Computed values

Q: What does DFT (LDA) give for Fr2InCmCl6 (Fm-3m) (compare: mixture)?
A: The volume in LDA is 33.78 Å³ per atom, the formation energy in LDA is -1.957 eV per atom and the largest moment on an atom in LDA is 6.46 μB.

Q: What does DFT (LDA) give for Fe$_{2}$Be$_{17}$ (R-3m) (compare: mixture)?
A: The volume in LDA is 7.70 Å³ per atom, the formation energy in LDA is -0.110 eV per atom and the largest moment on an atom in LDA is 0.00 μB.

Task: estimate the DFT (LDA) result for Tc$_{2}$Al (I4/mmm) (compare: elements).
Answer: volume in LDA 13.50 Å³ per atom and formation energy in LDA -0.408 eV per atom